DFT results

At the r²SCAN level, Pd₃Pt₃Sn₂Si (P6̄2m, No. 189) (no spin) shows a bulk elastic modulus of 176 GPa.

According to GGA-PBE, PrPt₅ (P6/mmm, No. 191) has a bulk elastic modulus of 182 GPa.